DFT results

monolayer of GeSe isostructural with SnS, at -1% biaxial strain, in a form with the cell's two metals shifted opposite ways, on the polar form's lattice
functional: r2SCAN+rVV10
remark: not checked against measurements; the gap closes away from the polar form, so it's sensitive to the k-mesh
relative energy (polar phase set to zero): 222.15 meV per 4-atom cell

one-monolayer-thick SnS nanosheet adopting the SnS structure type, at +4% biaxial strain, in a form with the cell's two metals shifted opposite ways, on the polar form's lattice
functional: LDA
remark: not checked against measurements
relative energy (polar phase set to zero): 32.87 meV per 4-atom cell

monolayer of GeS isostructural with SnS, at -2% strain along the zigzag axis with the other axis held, in a form with no polar shift, on the polar form's lattice
functional: r2SCAN+rVV10
remark: not checked against measurements; the gap closes away from the polar form, so it's sensitive to the k-mesh
relative energy (polar phase set to zero): 898.50 meV per 4-atom cell